Calculated properties

According to HSE, a Pd_{Al} center in wurtzite aluminum nitride (P6_3mc) (charge +1, spin 1, about C3v symmetry, nucleus: N with 3 Al at 1.88 to 1.91 Å and 1 Pd at 2.04 Å, 2.04 Å from the atom with the most spin, mean of 3 alike) has an atomic p spin population ρ_p (PAW sphere) of 0.225 electrons.